Simulation summary

Calculations on thermal ALD of MoSi2 on Si-terminated hexagonal MoSi2(10-11) from Mo((CH3)3CN)2(N(CH3)2)2, then SiCl4, then H2 (doses: 10 Pa for 2 s then 100 Pa for 10 s then 100 Pa for 10 s, with 5 s purges) with a mean-field microkinetic model on r2SCAN+rVV10//rev-vdW-DF2 (worse than guessing on published processes) (remark: this model missed its lab check; growth from the precursor alone may be false; the model has no sink for the precursor's carbon, so any that stays limits growth; some by-products' volatility is assumed; saturation is unsure, as dense layers rebuild the surface; no growth of MoSi2, with solid Si3N4 favoured; that may be false, as this functional puts deposition too far uphill; not yet steady) yield a net Mo gain per ALD cycle at a substrate temperature of 300 °C of 0.055 atoms/nm² and a net Si gain per ALD cycle at a substrate temperature of 300 °C of 0.00 atoms/nm². With DFT (r2SCAN), we obtain for an O atom (bonded to 1 In, 2 Ga and 1 Zn; 3.14 Å from the defect) at interstitial H (charge -1; as a hydroxyl; nearest metals Zn at 2.2 Å, Ga at 2.2 Å, In at 2.7 Å, Zn at 2.8 Å and Ga at 3.1 Å) in a-In–Ga–Zn–O with cation ratio In:Ga:Zn = 1:2:1 (remark: such values missed their lab check; a learned potential made the glass; metals trap two of the electrons, and in HSE06 such forms are almost never as stable as charge +1) a ¹⁷O NMR quadrupolar coupling parameter C_Q of 2.26 MHz and an asymmetry η_Q of the quadrupole coupling tensor of 0.47. With DFT (r2SCAN), we obtain for an O atom (bonded to 1 In, 1 Ga and 2 Zn; 3.69 Å from the defect) at interstitial H (charge -1; as H on metal; nearest metals Zn at 1.8 Å, In at 1.8 Å, Zn at 3.2 Å, Ga at 3.4 Å and Ga at 3.7 Å) in a-In–Ga–Zn–O with cation ratio In:Ga:Zn = 4:1:1 (remark: not checked against measurements; a learned potential made the glass; usually not the lowest form at this charge; includes a lasting rearrangement of the glass; without the cell's charged background, about 0.2 eV higher per unit of positive charge; with the core hole its sign may differ) an O 1s binding energy shift without final-state effects, relative to the O average in the defect-free film of 0.29 eV and an O 1s BE shift (initial state only, same atom, defective minus pristine) of 0.02 eV. Calculations on wurtzite-structure ZnO with 12.5% cation-site occupancy by gallium and 6.25% charge-compensating metal-site vacancies (0 GPa, one Zn39Ga6O48 quasirandom supercell, spatially uniform +P to −P switching through P6_3/mmc) with DFT (PBEsol) (remark: the same calculation in r2SCAN+rVV10 missed its lab check; real films switch at far lower fields) yield an E_c (intrinsic, max. path slope, forward) of 14.5 MV/cm and an intrinsic E_c from the steepest slope of the path (backward) of 12.2 MV/cm. Calculations on a complex of a Sn-on-Ga substitution and a Li-on-Zn substitution in IGZO [No. 10] (Ga and Zn ordered in rows, charge +1, spin 1/2, about C1 symmetry, nucleus: O with 2 Ga at 1.91 to 2.12 Å and 2 Zn at 1.97 to 2.01 Å, 2.69 Å from the atom with the most spin) with PBEsol on HSE06 geometries yield an isotropic hyperfine interaction with the oxygen-17 nucleus of -0.77 MHz, a ¹⁷O dipolar hyperfine coupling T (A∥ = a_iso + 2T) of -5.51 MHz, a nuclear quadrupole coupling constant of ¹⁷O of -1.87 MHz and a Voronoi atomic spin population ρ of 0.031 electrons. Calculations on a Co atom (bonded to 7 C, and to 2 Co of the surface) of intact adsorbed CoCp(CO)2 on bare Co(0001) (coverage 1.19 per nm²) with r2SCAN+rVV10 yield a Co-C bond length (min) of 1.86 Å, a max. Co-C bond distance of 2.12 Å, a shortest bond length Co-Co (to the surface) of 2.48 Å, a longest bond length Co-Co (to the surface) of 2.49 Å and a Δz above the uppermost heavy atom of the adsorbate-free surface of 2.1 Å. With rev-vdW-DF2, we obtain for the reaction AlH(CH3)2* → Al(CH3)2* + H* on Al/Ni-terminated NiAl(110) precovered with 2.4 dmap per nm² (1.64 nm² cell, dmap: 1-dimethylamino-2-propoxide) (remark: this method missed its lab check on clean surfaces' barriers; the layer has a lower arrangement that the search missed; only an estimate, as no saddle converged; it binds differently on the clean surface; the clean surface's cell may differ in width; the top lies below the separated reactants or products) a coverage-induced shift of the transition-state energy from its clean-surface value, both relative to the gas phase of -0.04 eV. With hybrid DFT (HSE06), we obtain for a complex of interstitial H and a N-on-O substitution in beta-gallium oxide [No. 12] (O site with Ga coordination number 3 and average bond distance 1.87 Å, supercell moment 1 μB for charge +1, 0 μB for charge 0, metastable atomic arrangement for charge 0) (remark: one charge is never the lowest (negative U); such values missed their lab check) a structural relaxation energy of the q = +1 state from the atomic positions of the q = 0 state of 1.09 eV, a S (q = +1, from the q = 0 geometry) of 23, an effective phonon energy ħΩ in charge state +1, along the +1/0 configuration coordinate of 41 meV, a structural relaxation energy of the q = 0 state from the atomic positions of the q = +1 state of 1.12 eV, a S (q = 0, from the q = +1 geometry) of 23 and an effective phonon energy ħΩ in charge state 0, along the +1/0 configuration coordinate of 43 meV. With HSE06-D3(BJ)//r2SCAN+rVV10, we obtain for the reaction Si-H* + SiH3(NiPr2) → Si-SiH3* + HNiPr2 (ligand exchange on a hydrogen-ended surface) on Si(110), with one H on each top Si atom (1.25 nm² supercell) (remark: not checked against measurements) an E_ads before reaction (negative = bound) of -0.54 eV, an E_rxn (separated products vs. separated reactants) of -0.11 eV, a ΔE_rxn from the separated reactants to the adsorbed products, prior to desorption of -0.47 eV and an E_des of the gaseous product of 0.36 eV. Calculations on Ag_1 on bare monoclinic HfO2(-111) with HSE06+D3(BJ)//r2SCAN+rVV10 (remark: the same calculation in r2SCAN+rVV10 missed its lab check on metal adatoms) yield an energy of adsorption from the free atom (negative for stable adsorption) of -0.812 eV. With hybrid DFT (HSE06), we obtain for a complex of an Al-on-Zr substitution and an Al-on-Zr substitution in monoclinic zirconia [No. 14] (charge -1, spin 1/2, about C1 symmetry, nucleus: O with 1 Al at 1.96 Å and 2 Zr at 2.02 to 2.04 Å, 2.54 Å from the atom with the most spin) (remark: this charge is never the stable one) a l = 1 component of the spin population in the atom's PAW sphere of 0.028 electrons. With r2SCAN+rVV10, we obtain for an isolated Pb adatom on clean β-Mo2N(001) (remark: this method missed its lab check on barriers; the slab's magnetism may be an artefact) a lowest-barrier direction's hop activation energy of 0.885 eV.